Computed values

V3PO7 (R3m), (11-20) surface, 12.0 Å film
functional: DFT-r2SCAN
surface energy σ: 1.56 J/m²

Ba<sub>2</sub>P (Fd-3m, #227)
functional: PET-OMAD-S (machine-learned potential)
remark: without LO-TO splitting
highest Γ-point phonon frequency: 224 1/cm

Co3CuAl3 (R3m), Hg substituting for Al (next to 6 Al and 6 Co), 16.7% Hg
functional: PBEsol+DMFT
long-time d-shell moment in the paramagnet (maximum over sites): 1.131 μB
largest instantaneous d-electron local moment: 1.714 μB

LaVO3 (Pnma), (100) surface, 8.2 Å film
functional: DFT-HSE06
remark: not the ground state
largest on-site spin moment: 1.606 μB

PdSnTe4 (P21/c)
functional: PET-MAD-S 1.6 (machine-learned potential)
mean atomic volume: 30.1 Å³/atom

Se<sub>4</sub>TiZr (C2/m, #12), two-dimensional crystal, 2-layer
functional: mBEEF
calculated band-gap energy: 0.25 eV

MoTa<sub>3</sub>W<sub>3</sub> (R3m, #160), (11-20) face, 4.5 Å thick film
functional: DFT-r2SCAN
avg. NN distance r<sub>NN</sub>: 2.602 Å
geometric slab thickness excluding atomic radii: 2.365 Å
minimum interatomic distance: 2.548 Å

Co4V2SiGe3 (Amm2)
functional: PET-OMat-S (machine-learned potential)
formation energy per atom: -0.08 eV atom⁻¹

Ir<sub>3</sub>Rh<sub>3</sub>Ti<sub>2</sub> (P-6m2, #187), neutral point defect V<sub>Rh</sub>, supercell size: 24 atoms
functional: DFT-HSE06
density of states within about 0.4 eV of the Fermi energy: 0.554 states/eV per atom

Mn<sub>2</sub>SSe<sub>2</sub> (R-3m, #166)
functional: DFT (LDA)
lowest optical phonon frequency at Γ (imaginary shown as negative): 78.14 1/cm

MoPd<sub>3</sub> (R-3m, #166), (11-20) face, 6.9 Å thick film
functional: vdW-DF-cx
density of states within about 0.2 eV of the Fermi energy: 1.136 states/eV per atom

InMg<sub>7</sub> (Fm-3m, #225), point defect Pb<sub>In</sub>, sublattice concentration 1/8
functional: PET-OMat-S (machine-learned potential)
substitution energy E<sub>sub</sub>: 0.12 eV

F<sub>6</sub>Rb<sub>3</sub>Sb (R3, #146), point defect Sn<sub>Sb</sub>, sublattice concentration 1/4
functional: DFT-HSE06
remark: doubtful: it includes the strain energy of another functional's geometry
substitution energy E<sub>sub</sub>: 0.18 eV

chalcopyrite As<sub>2</sub>CdSn, point defect Fe<sub>Cd</sub>, sublattice concentration 1/8
functional: DFT-r2SCAN
net spin magnetisation per cell: 3.999 μB
largest on-site spin moment: 3.325 μB

CaMgN<sub>3</sub>Nb (C2, #5)
functional: TPSS
mean atomic volume: 14.1 Å³/atom

AlAs<sub>2</sub>Ga<sub>3</sub>InP<sub>3</sub> (C222, #21)
functional: r²SCAN+D3(BJ)
CBM effective mass: 0.12 mₑ

Ag<sub>2</sub>AsS<sub>3</sub> (Imm2, #44), (010) face, 17.1 Å thick film
functional: DFT-PBEsol
density of states within about 0.2 eV of the Fermi energy: 0.368 states/eV per atom

LiNaRb<sub>2</sub>Te<sub>2</sub> (P-4m2, #115), neutral point defect V<sub>Te</sub>, supercell size: 24 atoms
functional: GW (G0W0@PBE)
calculated largest E<sub>g</sub> near the Fermi energy: 1.434 eV
calculated highest occupied to lowest unoccupied eigenvalue gap: 1.382 eV

PdTe<sub>4</sub>Zr (P-3m1, #164), point defect Hf<sub>Zr</sub>, sublattice concentration 1/4
functional: PBEsol+SOC
density of states within about 0.4 eV of the Fermi energy: 0.483 states/eV per atom

AuBi<sub>2</sub>Pd<sub>3</sub>Sb<sub>6</sub> (R-3, #148), point defect Sn<sub>Bi</sub>, sublattice concentration 1/8
functional: DFT-r2SCAN
unit cell dimension a: 9.457 Å
c lattice constant: 11.28 Å
mean dopant–neighbour distance over the 4 closest atoms: 2.769 Å
relative change in mean atomic volume: -0.406 %

CaNNi (P4<sub>2</sub>/mmc, #131), point defect P<sub>N</sub>, sublattice concentration 1/8
functional: HSE12
density of states within about 0.4 eV of the Fermi energy: 0.273 states/eV per atom

YLu2Sc3Pd6 (Immm)
functional: HSE12s
density of states within about 0.4 eV of the Fermi energy: 0.515 states/eV per atom
excess enthalpy over a mechanical mixture of Fm-3m YScPd<sub>2</sub> and Fm-3m LuScPd<sub>2</sub>: 0.601 meV atom⁻¹

BaIrO<sub>6</sub>Sb (P312, #149), (11-20) face, 5.3 Å thick film
functional: MACE-MPA-0 (machine-learned potential)
surface energy σ: 0.74 J/m²

Ge<sub>3</sub>Nb<sub>4</sub>V (I4/mcm, #140)
functional: DFT-PBEsol
density of states within about 0.4 eV of the Fermi energy: 0.597 states/eV per atom
shear modulus (VRH average): 109.4 GPa
E<sub>Hill</sub>: 276.9 GPa
C<sub>11</sub>: 366.6 GPa
C<sub>12</sub>: 137.8 GPa
C<sub>13</sub>: 103.7 GPa

Ag<sub>8</sub>CaGe<sub>6</sub>Sc<sub>2</sub>Sr<sub>3</sub> (Fmm2, #42)
functional: HISS
density of states within about 0.4 eV of the Fermi energy: 0.342 states/eV per atom

Pt<sub>6</sub>VW (P-6m2, #187), point defect Ni<sub>Pt</sub> (site 2 of 2), sublattice concentration 1/18
functional: DFT-PBEsol
density of states within about 0.4 eV of the Fermi energy: 0.851 states/eV per atom

At<sub>3</sub>La (Cmcm, #63)
functional: r²SCAN+D3(BJ)
formation energy per atom: -1.81 eV atom⁻¹

In<sub>2</sub>Pd<sub>3</sub>Zn (P4/mmm, #123), (101) face, 12.0 Å thick film
functional: mTASK
electron work function: 3.77 eV

TiTaCo2Al4 (Pmm2), Nb substituting for Ta, 1 in 4
functional: DFT-HSE06
density of states within about 0.4 eV of the Fermi energy: 0.267 states/eV per atom

Ag<sub>4</sub>ScTi (P4/mmm, #123)
functional: DFT-PBEsol
lowest optical phonon frequency at Γ (imaginary shown as negative): 86.89 1/cm

Ca<sub>3</sub>IrSn<sub>3</sub> (P-1, #2), neutral point defect N<sub>i</sub>, supercell size: 28 atoms
functional: DFT-r2SCAN
maximum host-atom displacement: 0.272 Å

Mg2In9Ga (P4/mmm), neutral In vacancy (site 3 of 4), 24-atom cell, from the pure elements
functional: DFT-PBEsol
remark: doubtful
formation enthalpy: 0.49 eV